Calculated properties

With r²SCAN+D3(BJ), we obtain for a sheet of Bi2Sb4STe8 (Cm) (2 layers) (remark: doubtful) an E$_{vac}$ − E$_{VBM}$ of 5.04 eV.
Calculations on a freestanding sheet of CuC$_{4}$N$_{2}$H$_{4}$Cl$_{2}$ with HSEsol yield an E$_{vac}$ − E$_{VBM}$ of 6.72 eV.
With r2SCAN, we obtain for a (1 1 0)-oriented surface of VN (vanadium nitride) (I4$_{1}$md) (4.7 Å slab) an E$_{vac}$ − E$_{VBM}$ of 3.33 eV.
Calculations on the (110) surface of chalcopyrite AgInSe2 (I-42d) (4.3 Å film) with WC yield an E$_{vac}$ − E$_{VBM}$ of 5.94 eV.
Calculations on a (1 0 0)-oriented surface of magnesium zinc sulfide (Mg$_{2}$Zn$_{3}$S$_{5}$) (Imm2) (3.9 Å slab) with r²SCAN+D4 yield an E$_{vac}$ − E$_{VBM}$ of 6.60 eV.
Calculations on a (1 0 0)-oriented surface of yttrium silver sulfide (YAgS$_{2}$) (C2) (13.3 Å slab) with HSE06 yield an E$_{vac}$ − E$_{VBM}$ of 6.67 eV.
With PBEsol, we obtain for a film with its surfaces parallel to the (010) planes of LaPTe (thickness t ≈ 8 Å (ordered-cell indices)) an E$_{vac}$ − E$_{VBM}$ of 4.31 eV.
Calculations on a (1 1 0)-oriented surface of Ba$_{2}$V$_{2}$O$_{7}$ (barium pyrovanadate) (C2/m) (12.3 Å slab) with r²SCAN+rVV10 yield an E$_{vac}$ − E$_{VBM}$ of 6.01 eV.